## Y3Se2S2 in C2/m
r2SCAN+rVV10 results
formation energy per atom: -2.3 eV/atom

## orthorhombic ordered Rb₂AgSb₀.₅As₀.₅ in Amm2
r2SCAN+rVV10 results
number of electrons in occupied 4p states per Rb atom: 6.0
barycentre of the filled part of the Rb 4p band referenced to the valence band edge E_v: -11.96 eV
number of electrons in occupied 4d states per Ag atom: 9.9
barycentre of the filled part of the Ag 4d band referenced to the valence band edge E_v: -3.89 eV
number of electrons in occupied 5s states per Sb atom: 1.7
barycentre of the filled part of the Sb 5s band referenced to the valence band edge E_v: -8.14 eV

## monoclinic KAc₂(IO₆)(O₂) in P2/m
r²SCAN results
energy separation between the two highest valence bands: 0.28 eV

## tetragonal YZrAs in I4/mmm
r²SCAN results
number of electrons in occupied 4d states per Y atom: 2.2
barycentre of the filled part of the Y 4d band referenced to the Fermi energy: -2.15 eV
number of electrons in occupied 4d states per Zr atom: 3.2
barycentre of the filled part of the Zr 4d band referenced to the Fermi energy: -1.72 eV
number of electrons in occupied 4s states per As atom: 1.5
barycentre of the filled part of the As 4s band referenced to the Fermi energy: -11.52 eV

## orthorhombic CCl₂F₂ in Fdd2
r2SCAN+rVV10 results
calculated energy band gap: 6.0 eV

## Eu2O2Te in I4/mmm
r²SCAN results
d_NN(Eu–O): 2.29 Å
d_NN(Eu–Te): 3.58 Å

## orthorhombic FrMgNiF₆ in Imma
r2SCAN+U results
T_N: 27 K
magnetic ordering temperature in the mean-field approximation: 151 K
Θ_CW: -146 K
magnon bandwidth W: 79 meV
largest spin-wave velocity: 43 km/s
lowest magnon velocity: 5.6 km/s

## triclinic C₂₀H₃₉N₅O₇ in P1
r2SCAN+rVV10 results
energy separation between the two highest valence bands: 0.07 eV

## TiS in P-6m2
r²SCAN results
spectral reflectance R(λ) at 450 nm: 51 %
spectral reflectance R(λ) at 550 nm: 48 %
spectral reflectance R(λ) at 633 nm: 48 %
spectral reflectance R(λ) at 650 nm: 48 %

## tetragonal LiCuMnCl₆ in P4₂nm
r2SCAN+U results
magnetization M: 0.0 μB/atom

## rhombohedral Mg₇In₆ in R3̄m
r²SCAN results
d_NN(Mg–Mg): 2.97 Å
d_NN(In–In): 3.02 Å
d_NN(Mg–In): 3.10 Å

## tetragonal AcMn₂PaO₈ in I4̄
r2SCAN+U shifted to the HSE06 gap results
calculated blueshift of the absorption onset from the bandgap: 0.04 eV
photon energy hν at the 10 per micron onset of direct absorption: 3.08 eV
α at 589 nm (direct transitions only): 0.00 per μm
ideal solar cell efficiency for a 0.5 μm thick absorber with direct absorption only: 7.6 %